Computed values

orthorhombic BiAu$_{3}$Sr$_{2}$ (space group #69), neutral vacant gold site ($\mathrm{Va_{Au}}$) (site 2 of 2), 36-atom cell; HSE12s; density of states within about 0.4 eV of the Fermi level: 0.241 states/eV per atom
monoclinic NbTe$_{3}$ (space group #11); rev-vdW-DF2; density of states within about 0.4 eV of the Fermi level: 0.535 states/eV per atom
ScRh2Pt (space group P4/mmm), Ag substituting for Rh, 25% Ag; hybrid DFT (HSE06); density of states within about 0.4 eV of the Fermi level: 0.530 states/eV per atom
orthorhombic Nb$_{13}$Ti$_{3}$ (space group #38); r2SCAN+SOC; density of states within about 0.4 eV of the Fermi level: 1.444 states/eV per atom